First-principles data

* Ag₂KPSe₄ (space group I4̄2m, tetragonal), Sb_P, 1 in 4: HSE06 calculated widest band gap in the vicinity of the Fermi level 1.289 eV, calculated highest occupied to lowest unoccupied eigenvalue gap 1.289 eV